Calculations on V_Ga close to the interface of amorphous HfO2 deposited on amorphous InGa3Zn2O8 (3.0 Å from interface 1 on the amorphous InGa3Zn2O8 side) with HISS (remark: one site in one model; shallow levels aren't counted; the defect moves or rebonds away from this site; includes a wider rearrangement of the stack) yield a stable charge state q at EF = EV (amorphous InGa3Zn2O8) of 3 e and a stable charge state with the Fermi level at the conduction band minimum of a-InGa3Zn2O8 of -3 e. With TASK, we obtain for O interstitial near the amorphous Al2O3/amorphous InGa3Zn2O8 interface (0.9 Å into the amorphous InGa3Zn2O8 from interface 2, bonded to 1 Al + 1 In + 1 O at charge +2, bonded to 1 Ga + 1 In + 1 Zn at charge -2) (remark: one site in one model; shallow levels aren't counted; includes a wider rearrangement of the stack; the defect moves or rebonds away from this site; its depth differs with its charge) a stable charge state q at EF = EV (amorphous InGa3Zn2O8) of 0.00 e and a stable charge state with the Fermi level at the conduction band minimum of a-InGa3Zn2O8 of -2 e.